With GLLB-SC, we obtain for Tl$_3$AsSeS$_2$ [Cm, monoclinic] an average electron effective mass of 0.74 m₀. With rev-vdW-DF2, we obtain for an ultrathin sheet of BAs [P6$_3$/mmc, hexagonal] (1L) an average electron effective mass of 0.16 m₀. Calculations on Bi3SbTe6 [Cm] with LDA (remark: doubtful: the gap is so narrow that the bands may be inverted) yield an average electron effective mass of 0.09 m₀. With PBE+D3(BJ), we obtain for an ultrathin sheet of Ga$_3$In$_3$Se$_4$Te$_2$ [Cm, monoclinic] (1L) an average electron effective mass of 0.17 m₀. Calculations on Ge2Hf3SiN8 [Pm] with LAK yield an average electron effective mass of 0.48 m₀. Calculations on As$_2$SSeCl$_2$ [P2$_1$/m, monoclinic] with PBE+D3(BJ) (remark: doubtful) yield an average electron effective mass of 0.42 m₀. Calculations on Al$_2$CS [R3m, rhombohedral] with PBEsol yield an average electron effective mass of 0.32 m₀. With r2SCAN+D3(BJ), we obtain for an ultrathin sheet of Sn$_3$ZrSe$_8$ [P-3m1, trigonal] (layer count 2) an average electron effective mass of 0.30 m₀. With PBE, we obtain for InAlO3 [R3c] an average electron effective mass of 0.29 m₀. Calculations on Zn$_4$Se$_2$TeS [I-42m, tetragonal] with GLLB-SC yield an average electron effective mass of 0.13 m₀. With r2SCAN, we obtain for Ba$_4$Ge$_2$Se$_4$TeS$_3$ [Pm, monoclinic] an average electron effective mass of 0.57 m₀. Calculations on TiZrSrBaO$_6$ [F-43m, cubic] with r2SCAN yield an average electron effective mass of 0.63 m₀. Calculations on K$_2$B$_2$ZrO$_6$ [R-3m, rhombohedral] with r2SCAN yield an average electron effective mass of 1.11 m₀. Calculations on ZrTi3Co4Sb4 [P-43m] with r2SCAN yield an average electron effective mass of 1.93 m₀. With r2SCAN, we obtain for NaLaZrTiO6 [P2/m] an average electron effective mass of 0.77 m₀. With r2SCAN, we obtain for ZnCd$_5$Se$_3$Te$_3$ [Cm, monoclinic] an average electron effective mass of 0.10 m₀. With rSCAN, we obtain for Cs$_6$O$_2$ICl [P-6m2, hexagonal] an average electron effective mass of 0.38 m₀. Calculations on an ultrathin sheet of MoWSe$_3$Te [C2/m, monoclinic] (layer count 2) with r2SCAN yield an average electron effective mass of 0.51 m₀. Calculations on Al$_2$SnO$_4$ [Ama2, orthorhombic] with r2SCAN (remark: doubtful) yield an average electron effective mass of 0.87 m₀. With PBE+D3(BJ), we obtain for an ultrathin sheet of Bi$_3$SbSeTe$_5$ [Cm, monoclinic] (layer count 3) an average electron effective mass of 0.11 m₀. With PBE+D3(BJ), we obtain for Si$_2$Se$_3$S [Cm, monoclinic] an average electron effective mass of 0.65 m₀. With LDA, we obtain for Sc$_2$GaInO$_6$ [Cm, monoclinic] an average electron effective mass of 0.48 m₀. Calculations on TiZrCa$_2$O$_6$ [I4/m, tetragonal] with PBE (remark: doubtful) yield an average electron effective mass of 1.03 m₀. With PBEsol, we obtain for Sn$_2$Zn$_2$MgCaSe$_8$ [C2, monoclinic] an average electron effective mass of 0.19 m₀.